DFT results

crystal & case & functional & remark & areal density of contacts from the film's O to the electrode's Mo [per nm²] & shortest length of contacts from the film's O to the electrode's Mo [Å] & mean length of contacts from the film's O to the electrode's Mo [Å] & areal density of contacts from the film's Hf to the electrode's Mo [per nm²] & shortest length of contacts from the film's Hf to the electrode's Mo [Å] & mean length of contacts from the film's Hf to the electrode's Mo [Å] \\
\hline
a shorted capacitor of polar (Pca21) Hf0.5Zr0.5O2 (001) between Mo(110) electrodes & 8 cation planes thick, ordered alloy, bcc Mo strained to fit the film, abrupt single-domain model, polarization counted from cubic fluorite, with 1/2 O removed for each outermost cation at its top interface, polarized away from the top interface, at the interface that the polarization points away from & r²SCAN+rVV10 & not checked against measurements & 11.4 & 2.09 & 2.18 & 13.9 & 2.78 & 3.36 \\